Simulation summary

We ran r2SCAN+rVV10 on the (210) surface of brookite (Pbca) TiO2 (long axis a, with water at a chemical potential of -1.5 eV from a free molecule's energy at 0 K, lowest termination found) (remark: not checked against measurements) and found that its surface energy is 1.13 J/m² and its water coverage is 0 H2O per nm².
We ran r2SCAN+rVV10 on the (100) surface of antipolar orthorhombic (Pbca) HfO2 (long axis a, bare, lowest termination found) (remark: not checked against measurements) and found that its surface energy is 2.24 J/m².
We ran r2SCAN+rVV10 on the surface with Miller indices (001) of ZrO₂ in its monoclinic P21/c structure (bare, lowest termination found) (remark: not checked against measurements) and found that its surface energy is 1.76 J/m².